1. Na₂Ca₃CeSe₆ (space group C2/m): r2SCAN+rVV10 distance between the nearest cerium and selenium atoms 2.85 angstrom, distance between the nearest calcium and selenium atoms 2.91 angstrom, distance between the nearest sodium and selenium atoms 2.98 angstrom
2. La₂RuIr₃Ga₄ (space group P4̄m2): r2SCAN meta-GGA bare Drude plasma energy 3.33 eV, lowest principal unscreened plasma frequency 2.59 eV, lowest plasmon energy 13.55 eV, −ε′/ε″ (633 nm) 0.04, solar absorptance α_s (opaque) 42 %, luminous transmittance T_lum for a 10 nm thin film 19 %
3. Au₄BiSb₃ (space group Pm3̄m): r2SCAN meta-GGA average volume per atom 23.8 A^3/atom
4. Ba₃Mn₂PtO₉ (space group R3̄m): r2SCAN+U effective mass of electrons 3.00 m0